Simulation summary

reaction Mo(EtCp)2* → Mo(cyclo[C(CHCH3)CHCHCHCH])(EtCp)* + H* on Mo(110) by RPBE//rev-vdW-DF2 -> ETS − EIS, with the adsorbed reactant as initial state 0.56 eV
the reaction Al(acac)(CH3)2* → Al(acac)(CH3)* + CH3* on Rh(211), acac: acetylacetonate by rev-vdW-DF2 (remark: this method missed its lab check; an earlier saddle may be higher; the top lies below the separated reactants or products) -> ETS − EIS, with the adsorbed reactant as initial state -0.04 eV, Ea,app (from the gas-phase reactant) -2.28 eV
elementary step CH2C(C)C* + * → CHC(C)C* + H* on Ru(10-15) by r2SCAN+rVV10//rev-vdW-DF2 (remark: the same calculation in rev-vdW-DF2 missed its lab check) -> ETS − EIS, with the adsorbed reactant as initial state 1.11 eV
the reaction CH2N* → CH2* + N* on Ir(111) by optB88-vdW//rev-vdW-DF2 (remark: the same calculation in rev-vdW-DF2 missed its lab check) -> ETS − EIS, with the adsorbed reactant as initial state 1.56 eV